DFT results

monoclinic Rb$_3$Ag$_2$F$_6$ (space group #15) was studied in r2SCAN (remark: the magnetic order is undecided), where its magnetization M equals 0.1 μB per atom.
orthorhombic MnFeGa (space group #62) was studied in r2SCAN, where its magnetization M equals 1.9 μB per atom.